DFT results

Compound, Space group, Method, Result
libethenite-type cobalt hydroxyphosphate, -, r²SCAN+U, E above hull 0.0 meV/atom; density 3.77 g/cm³
Pb3Si2B6O16, "P-1, no. 2", r2SCAN, E above hull 2 meV/atom; atomisation energy per atom 6.16 eV per atom; density 5.63 g/cm³; DFT+SOC formation energy -2.402 eV per atom